First-principles data

Within r2SCAN meta-GGA, Mg2O8Ti3 in C2/m, monoclinic is found to have a shortest Ti–O bond length of 1.89 Å and a shortest Mg–O bond length of 2.10 Å.